Simulation summary

Si6 Ta2 Zr1 [C222, orthorhombic], -2.4% biaxial strain in the (010) plane
functional: r2SCAN meta-GGA
volume: 14.5 Å³ per atom

Ba2 O6 Pb1 Sn1 [Fm-3m, cubic]
functional: DFT (PBEsol)
volume: 15.4 Å³ per atom